Calculated properties

Crystal  System  Method  Remark  N_contacts/A for Al(film)–Pt(electrode) [per nm²]  Minimum d(Al–Pt) across the interface (film Al, electrode Pt) [Å]  Mean contact distance between the film's aluminum and the electrode's platinum atoms [Å]  N_contacts/A for Sc(film)–Pt(electrode) [per nm²]  Minimum d(Sc–Pt) across the interface (film Sc, electrode Pt) [Å]  Mean contact distance between the film's scandium and the electrode's platinum atoms [Å]
wurtzite Al0.67Sc0.33N(0001) film sandwiched between two Pt(111) electrodes under short-circuit boundary conditions  8 cation planes thick, ordered alloy with zigzag chains of the rarer cation, at -1% biaxial strain, fcc Pt strained to fit the film, abrupt single-domain model, at the interface that the polarization points toward  r²SCAN+rVV10  not checked against measurements  7.4  2.51  2.54  14.8  2.71  3.11